titanium trialuminide (I4/mmm, tetragonal), D022 structure, in tension along [110], other stresses relaxed | r2SCAN meta-GGA (remark: run without spin, though a magnetic state lies lower at the highest stress) | distance between the Ti-Al neighbours that the load stretches most (at 0% tensile strain): 2.702 Å | distance between the Ti-Al neighbours that the load stretches most (at 1% tensile strain): 2.729 Å | distance between the Ti-Al neighbours that the load stretches most (at 2.5% tensile strain): 2.769 Å | distance between the Ti-Al neighbours that the load stretches most (at 5% tensile strain): 2.837 Å | distance between the Ti-Al neighbours that the load stretches most (at 7.5% tensile strain): 2.905 Å | distance between the Ti-Al neighbours that the load stretches most (at 10% tensile strain): 2.972 Å